Crystal; Symmetry; Theory; Remark; Heat of formation [eV per atom]
Al6AsGa2N6P; Cm, no. 8; WC; doubtful: it includes the strain energy of another functional's geometry; -0.9